Computed values

reaction Mo((CH3)3CNH)((CH3)3CN)(NH3)* → Mo((CH3)3CNH2)((CH3)3CN)(NH2)* on Mo/N-terminated β-Mo2N(001) / optB88-vdW//rev-vdW-DF2 (remark: this method puts whole depositions too far uphill; the program warned about an electronic state) / reaction energy at infinite separation of the adsorbed species: 0.04 eV
SiO2 (amorphous, dried, strained exposed Si, 1.4 free OH/nm²), MoCl5 adsorbed on a full inhibitor layer of aniline (bound by aniline → C6H6N* + H*; 1.4 per nm²), less one molecule per cell,, A = 1.45 nm² per cell / transition-state theory on r2SCAN+rVV10 (remark: not checked against measurements; one patch of a glass that a learned potential made; the slab has a lower form; with estimated vibrations) / Arrhenius E_des for intact molecular desorption at 400 °C: 0.87 eV / log10 of the prefactor of molecular desorption in s⁻¹ at 400 °C: 17.3 / log10 of the rate coefficient for molecular desorption in s⁻¹ at 250 °C: 8.9 / log10 of the rate coefficient for molecular desorption in s⁻¹ at 400 °C: 10.8 / log10 of the rate coefficient for molecular desorption in s⁻¹ at 550 °C: 11.9
GaN(10-10) with OH and H coadsorbed one per site on all first-layer Ga and N atoms respectively, band of the antisymmetric Ga-N stretch of NH bonded to three Ga (mixed with the skeletal bend at NH bonded to three Ga; skeletal bend at Ga bonded to three N and O; 11 modes per cell), in-plane cell area of 1.0 nm² / r2SCAN+rVV10 (remark: less sure, as it couples to atoms that were held) / ν̃_harm of the band's lowest-wavenumber component: 567 cm-1 / max. harmonic freq. in the band: 624 cm-1
monoclinic HfO2(-111) chlorinated to 2.3 terminal and 6.9 bridging Cl per square nanometre, etch step *HfCl2 + HCl(g) → *HfCl2-Cl + H (on 1 O) (HCl splitting its H-Cl bond), at a site where one Hf atom starts bonded to O at 1.98, O at 2.03, O at 2.06, O at 2.17, O at 2.31, Cl at 2.42, Cl at 2.73 Å, 1.31 nm² cell / HSE06-D3(BJ)//r2SCAN+rVV10 (remark: not checked against measurements; includes the strain of a crowded layer) / energy of adsorption before the reaction step (negative if bound): -0.32 eV / ΔE from the separated reactants to the product: 1.66 eV
I-exchanged Si(100)-(2×1):H (one H per dimer atom) with 1.7 H per nm² converted to I, removal of one surface atom as SiI(g), surface area of 1.18 nm² per cell / RPBE//r2SCAN+rVV10 (remark: not checked against measurements; an upper bound) / energy cost of removal at the easiest site found, with any ligands abstracted from the surface: 5.29 eV
Ru(C6H6)(chd) adsorbed on Ru(0001) precovered with 2.5 CN per nm², 1.59 nm² cell, chd: 1,3-cyclohexadiene / rev-vdW-DF2 (remark: this method missed its lab check on clean surfaces) / adsorption energy ΔE_ads (exothermic negative): -2.08 eV / adsorption energy penalty vs. the clean surface (positive = weaker binding): -0.32 eV
dissociation of Ta(NH3)I* into Ta(NH2)I* and H* on N-terminated ε-TaN(10-11) / r2SCAN+rVV10//rev-vdW-DF2 (remark: the same calculation in rev-vdW-DF2 missed its lab check; the barrier may be too low, as DFT didn't follow the whole path) / activation energy from the adsorbed reactant: 0.62 eV
SnNi3 (Pmmn, orthorhombic), cell chosen so that a < b / r2SCAN + SOC + Boltzmann transport (remark: the same calculation in r2SCAN missed its lab check) / phonon-limited electrical resistivity along a at 673 K: 17.2 μΩ cm / electron-phonon resistivity at 673 K along [010]: 23.5 μΩ cm / phonon-limited electrical resistivity along c at 673 K: 18.7 μΩ cm / phonon-limited electrical resistivity at 673 K, averaged over directions: 19.5 μΩ cm
cubic diamond (C), K at a substitutional site (KC), Δμ_i = 0 for all elements, relative to the elemental phases / rev-vdW-DF2 with HSE06 band edges (remark: not converged with the cell's size; not checked against measurements) / ΔH_f (E_F = E_VBM + E_g/2): 18.89 eV / favored charge state for the Fermi level at the gap center: 0.00 e
O-site vacancy in 1:3 In:Zn amorphous oxide (cation atomic ratio), avg. over sites / DD-PBE0 (remark: a learned potential made the glass; not checked against measurements; leaves out sites that trap nothing, so probably too deep for the whole film; some of its traps are shallow in r2SCAN, and may ionise in a larger cell) / transition level ε(+2/0) measured down from the CBM: 0.01 eV / E_c − E(+2/0), both charge states taken after any downhill hop: -0.11 eV / +2/0 transition level below the conduction band, with both charges kept at one site: 0.16 eV
ZnGaInO4 (P2/m, monoclinic), vacancy–Mg complex (VZn–MgZn), Ga and Zn ordered in rows, charge -1, spin 1/2, about C1 symmetry, nucleus: Ga with 4 O at 1.82 to 1.89 Å, 2.39 Å from the atom with the most spin / r2SCAN on HSE06 geometries (remark: this charge is never the stable one) / C_Q(⁶⁹Ga): -18.9 MHz / spin-up minus spin-down electron count in the atom's Voronoi cell: -0.005 electrons
c-In2O3, As on the In site (AsIn), S6 site of the In sublattice, net charge +2, 1x10^20 defects per cm^3, ignoring scattering by free electrons and holes / HSE06 (partly with r2SCAN force constants) + T-matrix and Boltzmann transport (remark: the same calculation in r2SCAN missed its lab check on dopants that give free carriers) / lattice thermal conductivity at 300 K with defect scattering from the mass difference only: 12.6 W/m-K